Formula; Symmetry; Theory; Theoretical maximum gap around the Fermi energy [eV]; Theoretical electronic gap between occupied and empty levels [eV]
K2S4SbY; P2/m, #10; hybrid DFT (HSE06); 2.211; 2.211